At the r²SCAN+rVV10 level, the etch step (*O)3SiBr + HCl(g) → (*O)2SiBrCl + *OH (HCl breaking the Si-O back bond) on OH-terminated SiO₂(101) (α-cristobalite, single silanols, 4.9 OH nm⁻²) (cell area 1.63 nm²) (remark: so low a frequency is only rough) shows a TS imaginary frequency (lower bound) of 32 1/cm.